Calculated properties

Compound & Symmetry & Case & Functional & Remark & Result \\
\hline
gas-phase dissociative electron attachment e⁻ + GeMe3(OtBu) → GeMe2(OtBu)⁻ + CH3 & - & - & ωB97M-V//ωB97X-D3(BJ) & not checked against measurements & thermochemical reaction threshold ΔE(0 K) 1.78 eV \\
amorphous SiO2 with one OH group per six Si atoms (Si36O75H6 model) & - & one Ar atom, at one cell's bottleneck, centred 0.73 Å from the nearest atom of the undisturbed glass, closest contact Ar to H 2.52 Å, at the transition state & r²SCAN+rVV10 & the glass is a bond-switching model & highest harmonic frequency of the guest (host atoms fixed) 180 1/cm; guest harm. vib. freq. (2nd highest, glass fixed) 70 1/cm \\
lone Re atom on a substrate-free pristine 1H-TaS2 single layer & - & at the transition state for passing through & rev-vdW-DF2 & - & energy required to deform the sheet 5.09 eV \\
an extra Ru atom in hydrogenated amorphous silicon carbonitride (SiCN:H) with 21% H & - & charge +1, Fermi level at mid-gap, mean over cells' lowest sites & DD-PBE0 on r²SCAN geometries & not checked against measurements; the glass is a bond-switching model; the guest binds to a flaw of the glass in some cells; the glass settled further in some cells & solution energy relative to a free Ru atom -4.25 eV \\
alpha-Al2O3 & R-3c & vacancy of O next to a vacancy of O, charge +2, atom: O with 4 Al at 1.89 to 1.94 Å, 2.4 Å from the defect & HSE06 ΔSCF on r²SCAN geometries & such values missed their lab check & binding-energy shift of the O 1s photoemission peak from its position in the defect-free material 0.94 eV \\
gas-phase dissociative attachment (e + NbO(OH)3 → OH + NbO(OH)2⁻) & - & - & PBE0-D3(BJ)//ωB97X-D3(BJ) & not checked against measurements & thermochemical reaction threshold ΔE(0 K) 4.18 eV \\
N2 adsorbed on hydroxylated hexagonal La2O3(0001), with 10.0 OH per nm² & - & coverage 0.83 per nm², intact & rev-vdW-DF2//r²SCAN+rVV10 & not checked against measurements; one of several forms of this termination; the surface is metastable, as it has a lower form & binding energy to the surface (negative if bound) -0.15 eV \\
polar orthorhombic ZrO2 (space group 29) with cation-site Sc at 6.25% and compensating O vacancies on 1.56% of the O sublattice & - & clamped to the polar phase's (001) plane at 0% biaxial strain, in its own lowest orientation, one quasi-random Zr30Sc2O63 cell & r²SCAN & not checked against measurements & shortest edge length of the pseudo-cubic unit cell 5.071 Å; length of the middle pseudocubic axis 5.107 Å; pseudocubic long-axis length 5.276 Å \\
the gas-phase dissociation BCl3(PH3)⁺ (in loosely held pieces) → BCl2(PH3)⁺ + Cl & - & - & ωB97M-V//ωB97X-D3(BJ) & not checked against measurements; DFT may falsely share the charge between the ion's pieces & energy change on dissociation at 0 K 1.17 eV \\
gas-phase ion-pair formation e⁻ + IrCp(C4H6) → Ir(C4H6)⁺ + Cp⁻ + e⁻ & - & ligand: butadiene & PBE0-D3(BJ)//ωB97X-D3(BJ) & not checked against measurements & thermochemical reaction threshold ΔE(0 K) 9.98 eV \\
In-Ga-Zn oxide (amorphous, 2:1:1 metal atomic ratio) & - & O atom (bonded to 1 In, 1 Ga and 1 Zn; 3.36 Å from the defect) at an O vacancy (charge +2; the missing O was bonded to 3 In; nearest metals In at 2.2 Å, In at 2.5 Å, Ga at 2.7 Å, Zn at 2.7 Å and Zn at 2.8 Å) & r²SCAN & not checked against measurements; a learned potential made the glass; includes a lasting rearrangement of the glass; without the cell's charged background, about 0.2 eV higher per unit of positive charge; with the core hole its sign may differ & initial-state O 1s core-level shift (CLS) from the mean O binding energy in the defect-free film 0.37 eV; change in the atom's initial-state O 1s binding energy on introducing the defect 0.02 eV \\
gaseous MoF3Cl & - & name: chlorotrifluoromolybdenum & binary-encounter-Bethe (BEB) theory on Hartree-Fock orbitals with an ωB97M-V threshold & not checked against measurements; Hartree-Fock's electronic state may differ from DFT's & ⟨σ_ion v⟩ for Maxwellian electrons at kT_e = 2 eV 1.3e-16 m³/s; ⟨σ_ion v⟩ for Maxwellian electrons at kT_e = 3 eV 1.1e-15 m³/s; ⟨σ_ion v⟩ for Maxwellian electrons at kT_e = 5 eV 7.9e-15 m³/s; ⟨σ_ion v⟩ for Maxwellian electrons at kT_e = 10 eV 4.9e-14 m³/s \\
diamond cubic Si & Fd-3m & N on Si's site next to a vacancy of Si, charge 0, spin 1/2, about Cs symmetry & r²SCAN on HSE06 geometries & - & N↑ − N↓ summed over all N atoms 0.01 electrons; N↑ − N↓ summed over all Si atoms 0.99 electrons \\
pristine RuAl (110) facet & - & surface Ru atom (bonded to 6 Al and 4 Ru, and to N of the adsorbate; 0.3 Å above the adsorbate-free surface's top heavy atom; one of 2 alike) beside intact adsorbed ZrCp(NMe2)3, coverage 1.00 per nm² & RPBE ΔSCF on r²SCAN+rVV10 geometries & its lab check passed, but had no case like this; its calibration, in a metal, may not carry over & Ru 3d5/2 core-electron binding energy (CEBE) from E_F on a scale anchored to one measured line 278.99 eV \\
amorphous In2O3 & - & In atom (bonded to 5 O; 3.13 Å from the defect) at interstitial H (charge +1; as a hydroxyl; nearest metals In at 2.7 Å, In at 2.8 Å, In at 3.1 Å, In at 3.2 Å and In at 3.2 Å) & HSE06 on r²SCAN geometries & such values missed their lab check, which had only other elements; a learned potential made the glass; includes a lasting rearrangement of the glass; the sign means little, as η is near 1 & ¹¹⁵In nuclear quadrupole coupling constant (C_Q) 137 MHz \\
NO* on O-precovered Ir(111), 9.7 O nm⁻² & - & 1.03 nm² cell & rev-vdW-DF2 & the layer rearranges into a higher form than its reference, and a lower one may exist; the search may have missed a lower arrangement of the layer & adsorbate net charge from Bader charge analysis -0.11 e; work function change upon adsorption, ΔΦ -0.32 eV; harmonic ν_max of the adsorbate 1857 1/cm \\
gaseous WFCl & - & name: chlorofluorotungsten & ωB97X-D3(BJ) & a ground state's spin is unsure & W–F interatomic distance 1.840 Å; W–Cl interatomic distance 2.211 Å; θ(Cl–W–F) 179 ° \\
gaseous ZnMe(hmds)⁻ & - & doublet, anion of: (bis(trimethylsilyl)amido)(methyl)zinc & ωB97X-D3(BJ) & the ion is at best metastable & net atomic charge of zinc in the Hirshfeld scheme 0.12 e; Hirshfeld fragment charge of the CH3 ligand -0.39 e; Hirshfeld charge on the bis(trimethylsilyl)amido ligand -0.74 e; unpaired spin population on zinc from Hirshfeld analysis 0.66; Hirshfeld spin population of the methyl group 0.14; Hirshfeld spin population on the bis(trimethylsilyl)amido ligand 0.20 \\
pair of neutral N and Ru atoms in vacuum & - & lowest electronic state found, classical scattering by the repulsive part of the potential, by centre-of-mass energy & scalar-relativistic PBE0 & not checked against measurements & elastic momentum-transfer cross section Q_m at 100 eV 2.34 Å²; elastic momentum-transfer cross section Q_m at 300 eV 1.49 Å²; elastic momentum-transfer cross section Q_m at 1000 eV 0.752 Å²; elastic momentum-transfer cross section Q_m at 3000 eV 0.336 Å² \\
gaseous SF5 & - & - & PBE0-D3(BJ) & - & d_min(S-F), central atom to ligand 1.544 Å; maximum centre–ligand S–F bond distance 1.605 Å; IAO atomic charge at the S centre 2.29 e; QTAIM charge on the central S 3.28 e \\
the aqueous cleavage of the Si-O bond of SiF3-OSi(OH)F2 (a cluster model of SiO2) by H3PO4 & - & 3 further explicit waters, etchant at 1 mol/L, an alternative to the lowest path found, associative path & LC-ωPBE-D3(BJ)/SMD//B3LYP-D4 & this method missed its lab check; the vibrations don't confirm a saddle & largest free energy barrier at 25 °C measured from the reactants or any preceding minimum 64.8 kJ/mol \\
amorphous InGaZnO4 & - & In atom (bonded to 6 O; 3.92 Å from the defect) at an O vacancy (charge 0; the missing O was bonded to 1 In and 3 Zn; nearest metals Zn at 1.6 Å, In at 1.7 Å, Zn at 1.8 Å, Zn at 2.8 Å and Zn at 3.3 Å) & r²SCAN & not checked against measurements; a learned potential made the glass; includes a lasting rearrangement of the glass; with the core hole its sign may differ & initial-state In 1s core-level shift (CLS) from the mean In binding energy in the defect-free film -0.23 eV; change in the atom's initial-state In 1s binding energy on introducing the defect 0.00 eV \\
CdF2(111) & - & reaction Cd* + 2 F* → Cd vacancy + CdF2(g) at a top Cd atom (originally bonded to 7 F), 1.50 nm² cell & RPBE//r²SCAN+rVV10 & not checked against measurements & energy change on desorption of the etch product 2.42 eV \\
pristine TiN (100) facet & - & Cl atom (bonded to Si, and to Ti of the surface; Cl-Si 2.47 Å, Cl-surface Ti 2.43 Å; one of 3 alike) of intact adsorbed Si2Cl6, coverage 0.86 per nm² & r²SCAN on r²SCAN+rVV10 geometries & partly dissociated, with a bond stretched by over 18% & Q_Bader of Cl (ground state) -0.67 e; final-state partial charge on Cl from Bader analysis, including the charge of the core hole -0.04 e; number of electrons gained by the adsorbate on core-hole formation from Bader analysis, which overestimates the charge transfer 0.56; initial-state Cl 2p3/2 CLS range over like atoms (max − min) 0.25 eV \\